In2SnBr2I2(110) surface in No. 12, 12.4 Å thick layer | HSEsol | computed minimum direct energy gap 2.409 eV
Cd4HgS4Se(010) surface in No. 8, 4.2 Å thick layer | HISS | computed minimum direct energy gap 3.138 eV
KHg2AlS4 in I222, (010) surface, 11.2 Å film | PBEsol | computed minimum direct energy gap 1.996 eV
GeSiO4 in P-421m, (001) surface, 11.2 Å film | PBEsol | computed minimum direct energy gap 1.037 eV